Simulation summary

| Compound | Symmetry | System | Method | ΔQ in the one-dimensional configuration coordinate diagram (+2/+1) [amu^½ Å] | ΔR_max between charge states +2 and +1 [Å] |
|---|---|---|---|---|---|
| 4H-silicon carbide | No. 186 | C self-interstitial neighboring the C self-interstitial, spin state with total moment 0 μB for defect charge +2 and 1 μB for defect charge +1 | HISS | 0.83 | 0.11 |